First-principles data

| formula | symmetry | case | functional | remark | result |
|---|---|---|---|---|---|
| Pd8SbSe2(100) surface | C2/m | 7.0 Å film | DFT-HSE06 | - | theoretical band-gap energy 0.00 eV |
| Co-Pd compound CoPd3 | R-3m | (11-20) surface, 6.7 Å film | GAM | - | electronic density of states near the Fermi level (within about 0.2 eV) 1.189 states/eV per atom; spin polarisation of the electronic states near the Fermi level -68.36 %; max. atomic spin moment ms 2.189 μ_B |
| La-Au-Zn-Al compound LaAu2ZnAl | F222 | - | DFT-r2SCAN | - | electronic density of states near the Fermi level (within about 0.4 eV) 0.596 states/eV per atom; G_Hill 16.50 GPa; Hill Young's modulus EH 46.88 GPa; ν_VRH 0.420; polycrystalline longitudinal elastic wave velocity vl 3.483 km s⁻¹; vt (polycrystal) 1.292 km s⁻¹ |
| NbWCr2 | P4/mmm | - | r2SCAN+SOC | - | electronic density of states near the Fermi level (within about 0.4 eV) 0.615 states/eV per atom |
| AcNaPo2(11-20) surface | R-3m | 7.2 Å film | DFT-r2SCAN | - | surface energy 0.60 J/m2 |
| 2H-molybdenum(IV) sulfide | P6_3/mmc | Y at the Mo position, 1 in 8 | rVV10 | doubtful: the moment doesn't fit the electron count, so bands are partly filled on this k-mesh | total magnetization of the cell 2.062 μ_B; max. atomic spin moment ms 0.338 μ_B |
| niobium cobalt telluride NbCoTe2 | P3m1 | neutral Te vacancy (4-fold site), 36-atom cell | r2SCAN+rVV10 | - | average outward displacement of the defect's nearest neighbors -0.028 Å; largest displacement of a host atom 0.078 Å |
| SnGeSi4C4 | Cm | - | rMS-RPBEl | - | electronic density of states near the Fermi level (within about 0.4 eV) 0.087 states/eV per atom |
| Rh5AgIn4 | P4/mmm | (101) surface, 12.5 Å film | DFT-r2SCAN | - | workfunction 3.93 eV |
| Ca8BiSbTe4Br2 | C222 | - | r2SCAN+D4 | - | onset energy of strong light absorption (abs. coeff. 10/μm) 2.344 eV; spectral reflectance at 589 nm 25.50 %; real refractive index (589 nm) 3.019; extinction coefficient at 589 nm 0.238; real refractive index (193 nm) 1.615; extinction coefficient at 193 nm 1.844 |
| Mg-Fe compound MgFe2 | Fd-3m | Pb at the Mg position, 1 in 8 | SevenNet-l3i5 (machine-learned potential) | - | substitutional energy 0.72 eV |
| Mg-Rh-Ag compound Mg5RhAg | P4/mmm | neutral Rh vacancy, 28-atom cell, from the pure elements | MACE-MPA-0 (machine-learned potential) | - | energy of formation 1.71 eV |
| BaCuSi | P-6m2 | (11-20) surface, 12.3 Å film | PET-OMAD-S (machine-learned potential) | - | surface energy 0.76 J/m2 |
| RuCaAsF(100) surface | P4/nmm | 4.0 Å film | DFT-r2SCAN | - | EA 3.91 eV |
| ditungsten trinitride (W2N3) | Cm | Mo at the W position (site 1 of 3), 1 in 12 | r2SCAN+rVV10 | doubtful: the average over energy may be far from the value at the Fermi level itself, and can even change the other way | electronic density of states near the Fermi level (within about 0.4 eV) 0.080 states/eV per atom |
| vanadium nickel telluride VNi2Te3 | P2_1/m | 2D sheet, 1 layer | SOGGA | - | workfunction 4.57 eV |
| Ti2WMoS8 | Imm2 | - | GFN1-xTB (tight binding) | doubtful: the average over energy may be far from the value at the Fermi level itself, and can even change the other way | electronic density of states near the Fermi level (within about 0.4 eV) 0.467 states/eV per atom |
| MgAuCu2 | P4/mmm | neutral Au vacancy, 32-atom cell | DFT-PBEsol | - | electronic density of states near the Fermi level (within about 0.4 eV) 0.304 states/eV per atom |
| francium thallium tantalum oxide Fr2TlTaO4 | Imm2 | neutral Tl on the Ta site, 32-atom cell, from the pure elements | DFT-PBEsol | - | energy of formation 11.28 eV |
| Ti6WIr5 | Cmmm | neutral Ir vacancy (site 2 of 3), 36-atom cell, from the pure elements | DFT-HSE06 | doubtful: it includes the strain energy of another functional's geometry | energy of formation 2.41 eV |
| SrIr4Ga2Ge4 | - | (001) film, about 9 Å thick (on the ordered crystal's own axes), with Si for the outermost Ge | DFT-HSE06 | - | theoretical band-gap energy 0.00 eV |
| NaRhSe2 | R-3m | Ni substituting for Rh, 1 in 7 | DFT-r2SCAN | - | total magnetization of the cell 0.999 μ_B; max. atomic spin moment ms 0.938 μ_B |
| BeCd3SeTe3 | Cm | - | SG4 | - | heat of formation -0.33 eV per atom |
| V-Mo-W-Mn compound V6MoWMn8 | Fmmm | - | DFT-r2SCAN | - | avg. distance from Mo to its 8 NNs 2.521 Å |